Computed values

formula; symmetry; system; method; remark; formation energy E_f [eV]
Mo2SSe3; P3m1; neutral Se-on-S antisite, 24-atom cell, from the pure elements; PBE+D3(BJ); -; 0.4
antifluorite Mg2Ge; -; neutral Mg vacancy (V_{Mg}), supercell of 24 atoms, under magnesium-rich conditions; DFT (PBEsol); doubtful; 1.7
trigonal VTaNbC3; P3m1; neutral vanadium antisite on the Nb site, relative to the pure elements, supercell of 24 atoms; PET-MAD-S 1.6 (machine-learned potential); -; 0.4
trigonal Rh3Si2; P-3m1; neutral Si antisite on the Rh site (Si_{Rh}) (11-fold site), supercell of 30 atoms, under silicon-rich conditions; DFT (PBEsol); -; 1.1
rock-salt ZnO; -; neutral Zn vacancy (V_{Zn}), supercell of 32 atoms, under zinc-rich conditions; PET-OMat-S (machine-learned potential); -; 3.5
Hf2TiS6; -; neutral Hf antisite on the Ti site (Hf_{Ti}) in a sheet, relative to the pure elements, supercell of 36 atoms; DFT (PBEsol); -; -0.8
WS2; -; neutral S vacancy (V_{S}) in a sheet, in-plane biaxial strain ε = +1.2%, 36-atom cell, W-rich limit; DFT (PBEsol); -; 1.9
BaYCu2O5; P4/mmm; neutral Cu vacancy, 36-atom cell, from the pure elements; SevenNet-0 (machine-learned potential); -; 1.8